## AgZnTe2 (I-42d, tetragonal), (110) surface, 6.6 Å thick film
PBEsol+D3 results
electronic density of states near the Fermi level (within about 0.2 eV): 1.076 states/eV per atom

## CsCN4O2 (P-1, triclinic)
DFT (LDA) results
computed bandgap energy: 1.2 eV

## MgCuAs, film with its surfaces parallel to the (11-20) planes, thickness ≈ 8 Å, indices referred to the ordered cell
HSEsol+SOC results
remark: doubtful: this k-mesh is coarse for a metal
ionization potential (IP): 4.7 eV

## LaRhPdSbAs (P4/nmm, tetragonal), (100) surface, 8.9 Å thick film
TASK results
work function: 3.7 eV

## HfGe2Si3N8 (C2/m), neutral N vacancy (next to 2 Ge and 2 Si), 56-atom cell
DFT-PBEsol results
computed maximum gap around the Fermi energy: 0.779 eV
computed ε(lowest unoccupied) − ε(highest occupied): 0.000 eV

## Ir2In5 (C2/c, monoclinic), (001) surface, 11.4 Å thick film
r2SCAN+SOC results
remark: doubtful: it includes the strain energy of another functional's geometry
specific surface energy: 1.1 J/m2

## Ta4AlSi (I422, tetragonal), (100) surface, 9.3 Å thick film
DFT-r2SCAN results
work function: 3.7 eV

## PbB2ZrO6 (R-3, rhombohedral), gallium-on-lead substitution (Ga_{Pb}), site fraction 1/7
TM results
remark: doubtful: it includes the strain energy of another functional's geometry
substitutional energy: 2.0 eV

## Hf3Co2Ga4 (P3), neutral Co vacancy (next to 6 Ga and 3 Hf), 27-atom cell
DFT-PBEsol results
electronic density of states near the Fermi level (within about 0.4 eV): 0.486 states/eV per atom

## Ru2Rh2Co3 (R3m, rhombohedral), (11-20) surface, 5.2 Å thick film
DFT-PBEsol results
electronic density of states near the Fermi level (within about 0.2 eV): 1.306 states/eV per atom
DOS spin polarization near EF: -25.15 %
largest on-site spin moment: 1.990 Bohr magnetons

## Nb3Si2 (P4/mbm, tetragonal), lithium-on-silicon substitution (Li_{Si}), x_Li = 12.5%
r2SCAN+SOC results
electronic density of states near the Fermi level (within about 0.4 eV): 0.447 states/eV per atom

## RaGaAs (P3m1), (11-20) surface, 13.1 Å film
DFT-r2SCAN results
E_vac − E_CBM: 2.8 eV

## Hf2NiGe2 (C2/m, monoclinic), (010) surface, 7.8 Å thick film
DFT (LDA) results
remark: doubtful: it includes the strain energy of another functional's geometry
specific surface energy: 2.5 J/m2

## Mo5RuAgAl (Pmm2), neutral O interstitial, 32-atom cell, from the pure elements
DFT-PBEsol results
ΔEf: -1.0 eV

## CaMnF6 (Fm-3m), (001) surface, 4.0 Å film
DFT-r2SCAN results
magnetic moment per atom: 0.4 μB per atom

## NiIn2Te4 (I-4, tetragonal), antimony-on-tellurium substitution (Sb_{Te}), site fraction 1/20
DFT (LDA) results
electronic density of states near the Fermi level (within about 0.4 eV): 0.706 states/eV per atom